First-principles data

We ran hybrid DFT (HSE06) on a nearest-neighbor Si_B–C_B pair in BN (F-43m, #216) (charge +1, spin 1/2, about Cs symmetry, nucleus: N with 2 B at 1.49 Å and 1 Si at 1.63 Å, 2.07 Å from the atom with the most spin) (remark: this charge is never the stable one) and found that its principal ¹⁴N hyperfine value (smallest in size) is 60.1 MHz, its principal ¹⁴N hyperfine value (middle in size) is 60.2 MHz, its principal ¹⁴N hyperfine value (largest in size) is 83.3 MHz and its core-polarization part of the isotropic ¹⁴N hyperfine coupling is -6.50 MHz. When B on Ga's site next to Sc on Ga's site in wurtzite GaN (P63mc) (charge +1, spin 1/2, about Cs symmetry, nucleus: N with 3 Ga at 1.94 to 1.96 Å, with the most spin) is calculated with hybrid DFT (HSE06), the principal ¹⁴N hyperfine value (smallest in size) is -5.67 MHz, the principal ¹⁴N hyperfine value (middle in size) is -5.83 MHz, the principal ¹⁴N hyperfine value (largest in size) is 107 MHz and the core-polarization part of the isotropic ¹⁴N hyperfine coupling is -38.5 MHz. When a nearest-neighbor V_N–Zn_Al pair in AlN (charge +1, spin 1/2, about Cs symmetry, nucleus: N with 4 Al at 1.85 to 1.91 Å, 1.85 Å from the atom with the most spin, mean of 2 alike) is calculated with hybrid DFT (HSE06), the principal ¹⁴N hyperfine value (smallest in size) is 3.69 MHz, the principal ¹⁴N hyperfine value (middle in size) is 3.75 MHz, the principal ¹⁴N hyperfine value (largest in size) is 8.34 MHz and the core-polarization part of the isotropic ¹⁴N hyperfine coupling is -1.36 MHz.